{"compound": "NbNi2", "system": "slab cut parallel to the (001) plane, slab thickness of about 11 Å, surface indexed in the ordered cell", "method": "r2SCAN", "density of states within about 0.2 eV of the Fermi level [states/eV per atom]": 0.596}
{"compound": "CrZrTaC3", "space_group": "Imm2", "system": "(010) surface, 4.5 Å film", "method": "HSEsol", "density of states within about 0.2 eV of the Fermi level [states/eV per atom]": 0.100, "spin polarisation near the Fermi level [%]": 38.32, "largest spin moment on one atom [μB]": 2.638}
{"compound": "Mo3Ta3W2", "space_group": "Immm", "system": "(100) slab, 8.0-Å-thick slab", "method": "BEEF-vdW", "density of states within about 0.2 eV of the Fermi level [states/eV per atom]": 0.841}
{"compound": "RuTa5", "space_group": "C2/m", "system": "(110) slab, 9.2-Å-thick slab", "method": "optB86b-vdW", "density of states within about 0.2 eV of the Fermi level [states/eV per atom]": 0.849}
{"compound": "Al4Cr", "space_group": "I4/m", "system": "(110) slab, 9.1-Å-thick slab", "method": "HISS", "density of states within about 0.2 eV of the Fermi level [states/eV per atom]": 0.335, "spin polarisation near the Fermi level [%]": 4.38, "largest spin moment on one atom [μB]": 3.546}
{"compound": "GdMn2Si2", "space_group": "I4/mmm", "system": "(100) surface, 7.7 Å film", "method": "HSE03", "density of states within about 0.2 eV of the Fermi level [states/eV per atom]": 0.406, "spin polarisation near the Fermi level [%]": 31.32, "largest spin moment on one atom [μB]": 7.305}
{"compound": "AgAl2Cu2", "space_group": "P4/mbm", "system": "(101) slab, 10.3-Å-thick slab", "method": "PBEsol", "density of states within about 0.2 eV of the Fermi level [states/eV per atom]": 0.321}
{"compound": "AuGa5Ti6", "space_group": "Immm", "system": "(001) slab, 11.8-Å-thick slab", "method": "r2SCAN+SOC", "density of states within about 0.2 eV of the Fermi level [states/eV per atom]": 0.828}
{"compound": "Se6SnTaZr", "space_group": "Cm", "system": "nanosheet, 1L nanosheet", "method": "r2SCAN", "density of states within about 0.2 eV of the Fermi level [states/eV per atom]": 0.245}
{"compound": "Y2PtTe", "system": "(11-20) film, about 10 Å thick (on the ordered crystal's own axes), with Sn for the outermost Pt", "method": "LDA", "density of states within about 0.2 eV of the Fermi level [states/eV per atom]": 0.780}
{"compound": "F6GaPd", "space_group": "P-1", "system": "(010) slab, 7.5-Å-thick slab", "method": "r2SCAN+SOC", "density of states within about 0.2 eV of the Fermi level [states/eV per atom]": 0.671}
{"compound": "InPd7Sb2", "space_group": "I4/mmm", "system": "(100) slab, 8.0-Å-thick slab", "method": "optB88-vdW", "density of states within about 0.2 eV of the Fermi level [states/eV per atom]": 0.465}